Calculated properties

| formula | symmetry | functional | ΔEf [eV atom⁻¹] |
|---|---|---|---|
| Ni2GeTe5 | Pm | r2SCAN+rVV10 | -0.17 |
| Cs₂CoBr₄ | No. 62 | r2SCAN+rVV10 | -1.50 |
| Co3C2 | Immm | r²SCAN | 0.42 |
| Zn₃InN₃ | No. 31 | r²SCAN | 0.01 |